r2SCAN run on EuMgAl3 in I-4m2 finished: density of states within about 0.2 eV of the Fermi level = 0.649 states/eV per atom, spin polarisation near the Fermi level = 61.68 %, shear modulus (Hill average) = 42.12 GPa, Young's modulus (Hill average) = 100.9 GPa, elastic constant C11 = 94.57 GPa, elastic constant C12 = 33.83 GPa